Y3ScAg4 [P4/mmm]; r²SCAN; g(EF): 0.59 per eV per atom